Simulation summary

| crystal | case | functional | remark | result |
|---|---|---|---|---|
| bare Al(111) slab | C atom (bonded to O, and to Al of the surface) of intact adsorbed CO, coverage 0.91 per nm² | r2SCAN ΔSCF on r2SCAN+rVV10 geometries | not checked against measurements | C 1s core-level shift (CLS) from C bound to O in gas-phase CO after conversion to the vacuum scale by adding the adsorbate-free surface's work function -6.44 eV; initial-state part of BE(C 1s) + Φ(adsorbate-free surface) − BE(1s of O-bonded C in CO gas) 0.38 eV; final-state relaxation contribution to the C 1s chemical shift from carbon bonded to oxygen in the free CO molecule, vacuum-referenced by adding the adsorbate-free surface's work function -6.82 eV |
| bare Co(0001) slab | C atom (in C2H5; bonded to 2 H and C, and to 3 Co of the surface) of reacted AlEt3 (split into C4H10Al (on Co) and C2H5 (on Co)), coverage 1.19 per nm² | r2SCAN ΔSCF on r2SCAN+rVV10 geometries | not checked against measurements; other products may be lower | core-level C 1s binding-energy shift (relative to C bonded to 2 H, C and Al in gaseous AlEt3, after adding the adsorbate-free surface's work function) -0.26 eV; initial-state part of the C 1s shift (relative to C bonded to 2 H, C and Al in gaseous AlEt3, after adding the adsorbate-free surface's work function) 2.84 eV; final-state (screening) part of the C 1s shift (relative to C bonded to 2 H, C and Al in gaseous AlEt3, after adding the adsorbate-free surface's work function) -3.10 eV |
| bare Cu(111) slab | C atom (bonded to 3 H and C) of intact adsorbed EtSH, coverage 1.14 per nm² | PBEsol ΔSCF on r2SCAN+rVV10 geometries | not checked against measurements; the hole is probably overscreened in this small cell | core-level C 1s binding-energy shift (relative to C bonded to 3 H and C in gaseous EtSH, after adding the adsorbate-free surface's work function) -0.97 eV |
| a-SiO2 (4.1 OH/nm²) | C atom (in a molecule with no bond to the surface; bonded to H, 2 C and Ru; C-C 1.43 to 1.52 Å, C-Ru 2.18 Å; one of 4 alike) of intact adsorbed (benzene)(1,3-cyclohexadiene)ruthenium, coverage 0.69 per nm² | PBEsol ΔSCF on r2SCAN+rVV10 geometries | not checked against measurements; one small patch, and a learned potential made the glass; the surface is metastable, as it has a lower form | core-level C 1s binding-energy shift (relative to C bonded to H, 2 C and Ru in gaseous Ru(C6H6)(chd), 1.43, 1.52 and 2.16 Å from its heavy neighbours) 0.11 eV |
| clean TiN(100) | C atom (bonded to H, 2 C and Ru, and to Ti of the surface) of intact adsorbed (benzene)(1,3-cyclohexadiene)ruthenium, coverage 0.86 per nm² | RPBE ΔSCF on r2SCAN+rVV10 geometries | not checked against measurements; partly dissociated, with a bond stretched by over 18% | core-level C 1s binding-energy shift (relative to C bonded to H, 2 C and Ru in gaseous Ru(C6H6)(chd), 1.42, 1.43 and 2.13 Å from its heavy neighbours, after adding the adsorbate-free surface's work function) -2.08 eV |
| bare monoclinic-phase HfO2 (-111) substrate | C atom (in C4F5; bonded to 2 F and C) of reacted hexafluorobutadiene (split into C4F5 (on Hf and O) and F (on Hf)), coverage 0.76 per nm² | PBEsol ΔSCF on r2SCAN+rVV10 geometries | not checked against measurements; other products may be lower; less sure, as electrons probably drifted into a level that the hole pulls down | ΔBE(C 1s) vs. C bonded to 2 F and C in C4F6(g) -0.50 eV |
| Mo(110) surface with a 1/2 ML (2×1) oxygen overlayer in threefold sites | C atom (bonded to 3 H and C) of intact adsorbed acetic acid, coverage 0.89 per nm² | RPBE ΔSCF on r2SCAN+rVV10 geometries | not checked against measurements | C 1s binding energy shift with respect to C bound to 3 H and another C in gaseous AcOH (adsorbate-free surface's work function added) -0.72 eV |
| bare Ru(0001) slab | C atom (bonded to N and 3 C) of intact adsorbed tBuNH2, coverage 0.99 per nm² | RPBE ΔSCF on r2SCAN+rVV10 geometries | not checked against measurements | core-level C 1s binding-energy shift (relative to C bonded to N and 3 C in gaseous tBuNH2, after adding the adsorbate-free surface's work function) -0.19 eV |
| bare Ge(100) in the p(2×2) buckled-dimer reconstruction | C atom (bonded to H, O and 2 C) of intact adsorbed iPrOH, coverage 0.78 per nm² | PBEsol ΔSCF on r2SCAN+rVV10 geometries | not checked against measurements; less sure, as electrons probably drifted into a level that the hole pulls down | core-level C 1s binding-energy shift (relative to C bonded to H, O and 2 C in gaseous iPrOH) -0.68 eV |
| clean a-InGaZnO4 slab | C atom (bonded to 3 H and Ga; C-Ga 2.01 Å) of intact adsorbed GaMe3, coverage 0.86 per nm² | PBEsol ΔSCF on r2SCAN+rVV10 geometries | not checked against measurements; one small patch, and a learned potential made the glass; at best metastable, as a reacted form is lower | C 1s XPS chemical shift vs. gas-phase Ga(CH3)3 (C bonded to 3 H and Ga) -0.35 eV |
| monoclinic ZrO2(-111) hydroxylated to 4.5 bridged OH groups/nm² | C atom (bonded to 3 H and C; one of 2 alike) of intact adsorbed acetylacetone (enol), coverage 0.75 per nm² | HSE06 ΔSCF on r2SCAN+rVV10 geometries | not checked against measurements; at best metastable, as a reacted form is lower; a bond of the surface opens | C 1s CLS (zero at C attached to 3 H and C in gas-phase acacH, with a heavy-atom bond length of 1.50 Å) -1.15 eV |
| Cl-terminated Si(100)-(2×1) (one Cl per dimer atom) | C atom (in CH2O2; bonded to H and 2 O, and to Si of the surface) of reacted HCOOH (inserted into a surface Si-Si bond), coverage 0.85 per nm² | PBEsol ΔSCF on r2SCAN+rVV10 geometries | not checked against measurements; other products may be lower | C 1s core-level shift relative to C bonded to H and 2 O in gas-phase HCOOH -3.18 eV |
| Ir(111), with a quarter layer of O in fcc hollows (2×2) | C atom (bonded to 2 C and 2 Co) of intact adsorbed dicobalt hexacarbonyl tert-butylacetylene, coverage 0.98 per nm² | PBEsol ΔSCF on r2SCAN+rVV10 geometries | not checked against measurements; at best metastable, as a reacted form is lower | core-level C 1s binding-energy shift (relative to C bonded to 2 C and 2 Co in gaseous CCTBA, after adding the adsorbate-free surface's work function) -0.63 eV |
| 4H-SiC(0001) surface whose top silicon atoms each carry one chemisorbed OH | C atom (in C5H9N2, which has no bond to the surface; bonded to H and 2 N) of reacted 1,3-dimethylimidazol-2-ylidene (turned into C5H9N2 (with H from the slab, with no bond to the surface)), coverage 1.02 per nm² | r2SCAN ΔSCF on r2SCAN+rVV10 geometries | not checked against measurements; an idealized termination; other products may be lower | core-level C 1s binding-energy shift (relative to C bonded to 2 N in gaseous IMe) 2.53 eV; initial-state part of the C 1s shift (relative to C bonded to 2 N in gaseous IMe) 3.53 eV; final-state (screening) part of the C 1s shift (relative to C bonded to 2 N in gaseous IMe) -1.00 eV |
| a-Al2O3 (7.2 OH/nm²) | C atom (bonded to 2 H, O and C) of intact adsorbed BuOH, coverage 0.90 per nm² | HSE06 ΔSCF on r2SCAN+rVV10 geometries | not checked against measurements; one small patch, and a learned potential made the glass; the surface is metastable, as it has a lower form | core-level C 1s binding-energy shift (relative to C bonded to 2 H, O and C in gaseous BuOH) 0.36 eV |
| H:Si0.5Ge0.5(100)-(2×1) with both atoms of every dimer singly H-terminated | C atom (in C2H5Zn; bonded to 3 H and C) of reacted ZnEt2 (split into C2H5Zn (on Ge) and C2H5 (on Si)), coverage 0.82 per nm² | r2SCAN ΔSCF on r2SCAN+rVV10 geometries | not checked against measurements; one random arrangement of the alloy; other products may be lower | core-level C 1s binding-energy shift (relative to C bonded to 3 H and C in gaseous ZnEt2) -0.64 eV; initial-state part of the C 1s shift (relative to C bonded to 3 H and C in gaseous ZnEt2) 0.49 eV; final-state (screening) part of the C 1s shift (relative to C bonded to 3 H and C in gaseous ZnEt2) -1.13 eV |
| bare NiAl(110) | C atom (bonded to 3 H and N; one of 2 alike) of intact adsorbed HNMe2, coverage 1.08 per nm² | RPBE ΔSCF on r2SCAN+rVV10 geometries | not checked against measurements; the hole is probably overscreened in this small cell | core-level C 1s binding-energy shift (relative to C bonded to 3 H and N in gaseous HNMe2, after adding the adsorbate-free surface's work function) -0.67 eV |
| β-Si3N4(0001) surface with 6.0 NH2 and 6.0 NH groups per nm² | C atom (in C5H13O2Si; bonded to 2 H, C and Si) of the adsorbed product of the step N-H* + Si(nPr)(OMe)3 → N-Si(nPr)(OMe)2* + MeOH, coverage 0.67 per nm² | r2SCAN ΔSCF on r2SCAN+rVV10 geometries | not checked against measurements; the product may have lower forms | core-level C 1s binding-energy shift (relative to C bonded to 2 H, C and Si in gaseous Si(nPr)(OMe)3) -1.29 eV; initial-state part of the C 1s shift (relative to C bonded to 2 H, C and Si in gaseous Si(nPr)(OMe)3) -0.37 eV; final-state (screening) part of the C 1s shift (relative to C bonded to 2 H, C and Si in gaseous Si(nPr)(OMe)3) -0.92 eV |
| bare AlN(10-10) | C atom (bonded to 3 H and C; one of 2 alike) of intact adsorbed acetylacetone (enol), coverage 1.08 per nm² | r2SCAN ΔSCF on r2SCAN+rVV10 geometries | not checked against measurements; at best metastable, as a reacted form is lower | C 1s CLS (zero at C attached to 3 H and C in gas-phase acacH, with a heavy-atom bond length of 1.50 Å) -0.80 eV; initial-state part of the C 1s shift (relative to C bonded to 3 H and C in gaseous Hacac, 1.50 Å from its heavy neighbour) 0.27 eV; final-state (screening) part of the C 1s shift (relative to C bonded to 3 H and C in gaseous Hacac, 1.50 Å from its heavy neighbour) -1.07 eV |
| bare Pt(111) slab | C atom (in C9H9O3Ru; bonded to 2 H and C, and to Pt of the surface) of the adsorbed product of the step Ru(dmbd)(CO)3 → C9H9O3Ru* + H* (Ru(dmbd)(CO)3 dissociates at a C-H bond of one of the diene's methyls; dmbd = 2,3-dimethylbutadiene), coverage 0.94 per nm² | PBEsol ΔSCF on r2SCAN+rVV10 geometries | not checked against measurements; the program warned about the relaxation's electronic state; the product may have lower forms | core-level C 1s binding-energy shift (relative to C bonded to 2 H, C and Ru in gaseous Ru(dmbd)(CO)3, after adding the adsorbate-free surface's work function) -0.43 eV |
| hydroxylated anatase TiO2 (001) facet with 4.7 singly coordinated OH groups per nm² | C atom (in C5H16NSi, which has no bond to the surface; bonded to 3 H and N; one of 2 alike) of reacted SiMe3(NMe2) (turned into C5H16NSi (with H from the slab, with no bond to the surface)), coverage 0.78 per nm² | PBEsol ΔSCF on r2SCAN+rVV10 geometries | not checked against measurements; the real surface's full reconstruction is left out; other products may be lower | XPS chemical shift of C 1s with respect to C bonded to 3 H and one N in gaseous (dimethylamino)trimethylsilane 0.87 eV |
| uncovered (111) face of CoSi2 with a terminal silicon–cobalt–silicon trilayer | C atom (in CO; bonded to O, and to Co of the surface) of reacted COS (split into CO (on Co) and S (on Co and Si)), coverage 0.91 per nm² | r2SCAN ΔSCF on r2SCAN+rVV10 geometries | not checked against measurements; other products may be lower | C 1s BE shift (adsorbate-free surface WF added, ref. C bound to O and S in COS gas) -4.10 eV; initial-state part of the C 1s shift (relative to C bonded to O and S in gaseous COS, after adding the adsorbate-free surface's work function) -0.30 eV; final-state (screening) part of the C 1s shift (relative to C bonded to O and S in gaseous COS, after adding the adsorbate-free surface's work function) -3.80 eV |
| nitrided SiO2/4H-SiC(11-20) | C atom (bonded to 4 Si at 1.87 to 1.90 Å; 2.2 Å into the 4H-SiC from the interface) in a stack | HSE06 ΔSCF | atoms' shifts narrowly missed their lab check; one small model of the interface | ΔEB(C 1s) referenced to the average line position inside the 4H-SiC layer 0.16 eV |
| bare W(110) slab | C atom (in C8H24N4Ta; bonded to 3 H and N; C-N 1.47 Å; one of 6 alike) of reacted Ta(NMe2)5 (split into C8H24N4Ta (on W) and C2H6N (on W)), coverage 0.88 per nm² | PBEsol ΔSCF on r2SCAN+rVV10 geometries | not checked against measurements; other products may be lower | C 1s core-level shift with respect to C bound to 3 H and N in gaseous PDMAT after adding the adsorbate-free surface's work function -0.35 eV |